amorphous InGaZnO4 of low density (4.75 g/cm³), O atom (bonded to 1 In, 1 Ga and 1 Zn; to 2 In, 1 Ga and 1 Zn without the defect; 3.82 Å from the defect) at an O vacancy (charge +2; the missing O was bonded to 3 In and 1 Ga; nearest metals In at 2.0 Å, Ga at 2.2 Å, In at 2.4 Å, In at 2.8 Å and Zn at 3.5 Å); DFT (r2SCAN) (remark: not checked against measurements; a learned potential made the glass; without the cell's charged background, about 0.2 eV higher per unit of positive charge; with the core hole its sign may differ); O 1s XPS binding energy shift (initial-state approximation) referenced to the mean of all O sites in the defect-free film -0.27 eV; change in the atom's initial-state O 1s binding energy on introducing the defect -0.09 eV
amorphous phase of In-Ga-Zn-O with 2:1:1 cation stoichiometry, O atom (bonded to 1 In, 2 Ga and 1 Zn; to 1 In and 2 Ga without the defect; 3.40 Å from the defect) at an O vacancy (charge +2; the missing O was bonded to 2 Ga and 1 Zn; nearest metals Zn at 2.0 Å, Ga at 2.2 Å, Ga at 2.3 Å, Ga at 2.5 Å and Ga at 3.3 Å); DFT (r2SCAN) (remark: not checked against measurements; a learned potential made the glass; without the cell's charged background, about 0.2 eV higher per unit of positive charge; with the core hole its sign may differ); O 1s XPS binding energy shift (initial-state approximation) referenced to the mean of all O sites in the defect-free film 0.05 eV; change in the atom's initial-state O 1s binding energy on introducing the defect 0.21 eV
indium zinc oxide (amorphous, 1 In per 3 Zn), O atom (bonded to 1 In and 3 Zn; 3.73 Å from the defect) at an O vacancy holding two H (charge 0; as two H on metals; the missing O was bonded to 3 In and 1 Zn; nearest metals In at 2.1 Å, Zn at 2.1 Å, In at 2.2 Å, In at 2.6 Å and Zn at 2.9 Å); DFT (r2SCAN) (remark: not checked against measurements; a learned potential made the glass; with the core hole its sign may differ); O 1s XPS binding energy shift (initial-state approximation) referenced to the mean of all O sites in the defect-free film 0.49 eV; change in the atom's initial-state O 1s binding energy on introducing the defect 0.07 eV
amorphous Ga2O3, O atom (bonded to 3 Ga; 2.54 Å from the defect) at an O vacancy (charge +2; the missing O was bonded to 3 Ga; nearest metals Ga at 1.7 Å, Ga at 2.0 Å, Ga at 2.0 Å, Ga at 3.0 Å and Ga at 3.5 Å); DFT (r2SCAN) (remark: not checked against measurements; a learned potential made the glass; includes a lasting rearrangement of the glass; without the cell's charged background, about 0.2 eV higher per unit of positive charge; with the core hole its sign may differ); O 1s XPS binding energy shift (initial-state approximation) referenced to the mean of all O sites in the defect-free film 0.07 eV; change in the atom's initial-state O 1s binding energy on introducing the defect -0.02 eV